First-principles data

- fluorinated (0001)-oriented alpha-phase Al2O3, fluorine areal density 10.2×10¹⁴ cm⁻², ligand transfer F* + AlCl(CH3)2 → CH3* + AlFCl(CH3), which hands CH3 to a top Al atom (originally bonded to 2 O and 2 F; already with 2 CH3 in place of as many F), surface area of 1.37 nm² per cell: rev-vdW-DF2//r2SCAN+rVV10 (remark: r2SCAN+rVV10 missed its lab check on barriers; a lower path may exist; the barrier may be largely the molecule's release from another site; the starting surface has a lower form) E(TS) − E(adsorbed state) 2.73 eV, energy of the TS referenced to the separated reactants 1.37 eV, reverse activation energy from the adsorbed products 0.34 eV
- amorphous Al2O3 on β-Ga2O3(-201), O vacancy with added 2 H (charge +2; 2.4 Å into the β-Ga2O3 from the interface; nearest its centre are Ga at 1.4 Å, H at 1.5 Å and O at 1.7 Å) in a stack: PBEsol on HSE06 geometries (remark: atoms' shifts narrowly missed their lab check; one small model of the interface; the glass has partly ordered) change in initial-state Ga 2p binding energy caused by the defect at one atom 1.4 Å from its centre 1.12 eV, change in initial-state O 1s binding energy caused by the defect at one atom 1.7 Å from its centre 0.93 eV, change in initial-state O 1s binding energy caused by the defect at one atom 1.8 Å from its centre 0.87 eV, change in initial-state Ga 2p binding energy caused by the defect at one atom 2.5 Å from its centre 0.65 eV, change in initial-state Ga 2p binding energy caused by the defect at one atom 2.6 Å from its centre 0.62 eV, defect-induced ΔE_B(Ga 2p) (initial state, averaged over 2 atoms 2.7 Å from the defect center) 1.17 eV
- orthorhombic (Pca2_1) Hf0.5Zr0.5O2(001) ferroelectric capacitor with N-terminated TiN(111) electrodes at zero bias, 8 cation planes thick, ordered alloy, rock-salt TiN strained to fit the film, abrupt single-domain model, polarization counted from cubic fluorite, with 1 O added for each outermost cation at its top interface, polarized away from the top interface: r2SCAN+rVV10 (remark: not checked against measurements; an electrode reconstructed; sensitive to spin) D-field in the middle of the film 60.8 μC/cm2
- a-In–Ga–Zn–O with cation ratio In:Ga:Zn = 3:2:1, O atom (bonded to 3 In and 1 Ga at 1.89 to 2.50 Å), melt-quench model no. 6, without defects: r²SCAN (remark: such values missed their lab check; a learned potential made the glass; the sign means little, as η is near 1) ¹⁷O quadrupole coupling constant (C_Q) 2.89 MHz, EFG tensor asymmetry 0.93
- TiN in Fm-3m, No. 225, ordered alloy with Mo on 1 of 8 Ti sites, neutral Ti7MoN8 cell of symmetry Fm-3m, in tension along [100], other stresses relaxed: PBEsol (remark: not checked against measurements; earlier instabilities weren't tested; the pure host has one before its peak) ideal tensile strength σ_ideal at the first Cauchy stress maximum 35.3 GPa, nominal tensile strain at the stress maximum 15 %
- gas-phase dissociation CrO2(OEt)2 → CrO2(OEt) + OEt: B2GP-PLYP-D3(BJ)//ωB97X-D3(BJ) (remark: not checked against measurements; the double hybrid and the other functionals disagree; spin-contaminated; a structure keeps a stray imaginary mode) dissociation energy at 0 K 5.82 eV
- ligand-transfer intermediate in the gas-phase reaction Ga(C2H5)3 + Ga(CH3)3 → Ga(C2H5)2(CH3) + Ga(C2H5)(CH3)2, multiplicity 1, old and new bonds coexisting, off-pathway: PBE0-D3(BJ)//ωB97X-D3(BJ) (remark: not checked against measurements) H(298 K) − ΣH(free reactants, 298 K) -26.5 kJ mol⁻¹
- clean NiAl(110) surface, ordered monolayer of the phosphonic acid C18H39O3P (R-PO(OH)2 → RPO3* + H2, R = octadecyl), molecular coverage 3.46 nm⁻², 2 per periodic cell: rev-vdW-DF2 (remark: not checked against measurements; the molecules pull a cation off the surface, and may etch it) SAM formation energy per molecule vs the unfunctionalized surface and gas-phase precursor (negative if exothermic) -4.25 eV, area-normalized reaction energy with respect to the uncoated substrate and the vapor (negative values favorable) -14.7 eV/nm²
- 4H-SiC(0001) with each outermost Si capped by one OH, surface O atom (bonded to H and Si, and to Zr of the adsorbate; donating an H bond to O; 0.1 Å above the adsorbate-free surface's top heavy atom) beside intact adsorbed Zr(NMe2)4, surface coverage 1.02 nm⁻²: PBEsol ΔSCF on r2SCAN+rVV10 geometries (remark: its lab check passed, but had no case like this; an idealized termination; at best metastable, as a reacted form is lower) O 1s binding energy (referenced to the vacuum level of the adsorbate-free surface, calibrated to one measured line) 536.73 eV
- amorphous oxide of In and Zn in the atomic ratio 1:2, O atom (bonded to 2 In and 2 Zn; 3.48 Å from the defect) at an O vacancy (charge +2; the missing O was bonded to 1 In and 3 Zn; nearest metals Zn at 2.5 Å, In at 2.8 Å, Zn at 2.9 Å, Zn at 3.0 Å and Zn at 3.1 Å): r²SCAN (remark: such values missed their lab check; a learned potential made the glass) ¹⁷O quadrupole coupling constant (C_Q) -2.84 MHz, EFG tensor asymmetry 0.21
- H3PO4-mediated Sn–O bond scission in the SnO2 model cluster Sn(OH)2F-OSn(OH)3 in water, 3 extra explicit H2O, [etchant] = 1 M, incoming ligand coordinates to the metal first: ωB97M-V/SMD//B3LYP-D4 (remark: this method missed its lab check; rough, as its top isn't a saddle; the metal has fewer neighbors than in many solids, so may react far more easily than its film; the metal may hold too few waters; ωB97M-V's barriers on metals are below measured ones; forms with a further bridge, which can be much lower, were left out) gas-phase electronic contribution to ΔG‡ at 25 °C 194.7 kJ mol⁻¹, implicit-solvent correction to the activation free energy at 25 °C -121.4 kJ mol⁻¹, ΔZPE‡ at 25 °C -7.6 kJ mol⁻¹, thermal enthalpy contribution to ΔG‡ at 25 °C 0.4 kJ mol⁻¹, activation entropy term −TΔS‡ at 25 °C -2.5 kJ mol⁻¹
- bare MgO(100), ordered monolayer of the sulfonic acid C4H10O3S (R-SO3H → RSO3* + H*, R = butyl, H* on a surface anion), 3.25 molecules per nm², 2 per cell: rev-vdW-DF2 (remark: this kind of calculation missed its lab check; such changes were mostly too negative) change in work function after coating, taken as the vacuum-level step with band bending neglected 1.28 eV
- gas-phase protolysis SiH(CH3)3 + CH3C(O)OH → SiH(CH3)2(OC(CH3)(O)) + CH4: PBE0-D3(BJ)//ωB97X-D3(BJ) (remark: the same calculation in ωB97M-V missed its lab check on activation energies) enthalpy of the singlet transition state relative to the separated reactants at 298 K 145.3 kJ mol⁻¹
- O-doped wurtzite Al0.75Sc0.25N with O on 6.25% of anion sites and charge-compensating vacancies on 2.08% of cation sites, (0001) layer, +3% biaxial strain, one quasi-random Al35Sc12N45O3 structure, lowest polarization-inversion path found with no constraint on the path, 48 formula units: HSE06 on r2SCAN+rVV10 geometries computed band gap (at the transition state) 4.04 eV
- cubic Ge in Fd-3m, No. 227, interstitial Ag at the 90° Shockley partial, Burgers vector 1/6⟨112⟩, line along ⟨110⟩, glide plane (111), core structure: glide set, with the double-period reconstruction, one defect per 16.1 Å of line: dielectric-dependent r2SCAN hybrid on r2SCAN geometries (remark: the same calculation in r2SCAN missed its lab check in Si; an electronic state is unsure) defect–dislocation binding energy for q = +1, positive for attraction 0.96 eV
- a-In–Ga–Zn–O with cation ratio In:Ga:Zn = 1:3:2, O atom (bonded to 2 Ga and 1 Zn at 1.82 to 2.00 Å), melt-quench model no. 8, without defects: r²SCAN (remark: such values missed their lab check; a learned potential made the glass) ¹⁷O quadrupole coupling constant (C_Q) 5.57 MHz, EFG tensor asymmetry 0.08